Calculated properties

AgNI (P2$_1$/c) by r²SCAN+rVV10 -> energy above the convex hull 23 meV atom⁻¹, cohesive energy 3.31 eV atom⁻¹, D$_{calc}$ 4.86 g cm⁻³, formation energy per atom including spin-orbit coupling -0.164 eV atom⁻¹
Rh$_4$NbLa$_2$As$_3$ (P-4m2) by r2SCAN meta-GGA -> ρ × λ (worst axis) 70.9 ×10⁻¹⁶ Ω m²
Ir$_2$ScY (Cmmm) by r2SCAN meta-GGA -> unscreened Drude plasma frequency ħω_p 4.79 eV, lowest bare plasma energy over all polarisations 4.19 eV, first (lowest) plasmon energy 12.54 eV, −Re(ε)/Im(ε) at a wavelength of 633 nm 0.93, α$_s$ (opaque sample) 36 %, T$_{vis}$ of a 10 nm film 47 %
Sr4YbF10 (I4/mmm) by r2SCAN meta-GGA -> theoretical band gap including spin-orbit coupling 0.00 eV